Calculated properties

- SnO (Pca21), +3% uniaxial strain along [100], other dimensions held: rev-vdW-DF2 strong-absorption edge at α = 10 × 10⁴ cm⁻¹ 2.721 eV, reflectance at 589 nm 25.65 %, n at 589 nm 3.048, optical constant k at λ = 589 nm 0.104, n at 193 nm 1.668, optical constant k at λ = 193 nm 1.261 [measured: unstrained SnO (P4/nmm): refractive index 2.78 (at 589 nm)]
- MgBe7S5Se3 (#156): r2SCAN+rVV10 strong-absorption edge at α = 10 × 10⁴ cm⁻¹ 5.207 eV, reflectance at 589 nm 16.79 %, n at 589 nm 2.388, optical constant k at λ = 589 nm 0.000, n at 193 nm 3.898, optical constant k at λ = 193 nm 1.323